Calculated properties

GaAs(001)-β2(2×4), clean, neutral Al atom on Ga's site, 2.55 nm² cell
functional: r2SCAN+rVV10
remark: this method missed its lab check
segregation energy from the sixth atomic layer to the second atomic layer (a fourfold site) (negative if favourable): 0.03 eV
segregation energy from the sixth atomic layer to the second atomic layer (a threefold site) (negative if favourable): 0.26 eV
segregation energy from the sixth atomic layer to the fourth atomic layer (negative if favourable): 0.01 eV

GaAs(001)-β2(2×4), clean, neutral In atom on Ga's site, 2.55 nm² cell
functional: RPBE//r2SCAN+rVV10
remark: r2SCAN+rVV10 missed its lab check
segregation energy from the sixth atomic layer to the second atomic layer (a fourfold site) (negative if favourable): -0.19 eV
segregation energy from the sixth atomic layer to the second atomic layer (a threefold site) (negative if favourable): -0.14 eV
segregation energy from the sixth atomic layer to the fourth atomic layer (negative if favourable): -0.14 eV